Calculations on an In atom (bonded to 5 O at 2.06 to 2.31 Å) (the higher in coupling of 2 such) in InGaZnO4 (amorphous, quench rate = 3 K/ps) (defect-free, melt-quenched sample 5) with DFT (r2SCAN) (remark: such values missed their lab check, which had only other elements; a learned potential made the glass) yield a C_Q (e²qQ/h) of ¹¹⁵In of 319 MHz and a η (EFG) of 0.47.